Calculated properties

GdMgAg (P-62m)
functional: r2SCAN
atomic volume: 23.9 Å3/atom